Calculated properties

Au_6/m-HfO₂(1̄11) with 2.3 terminal OH/nm² and 2.3 bridging OH/nm², adsorbed without reacting with the surface by rev-vdW-DF2 (remark: the same calculation in r2SCAN+rVV10 missed its lab check; rests on an intact structure that is metastable against reacting with the surface; the flat form isn't level) => ΔE(upright or heaped − flat-lying) 0.02 eV